TASK gives Ca₂MgS₂Te (Immm, orthorhombic) a median energy of the optical transitions of 7.481 eV.
HSE gives Cd₂Hg₂S₃Se₃Zn₂ (Cm, monoclinic) a median energy of the optical transitions of 6.053 eV.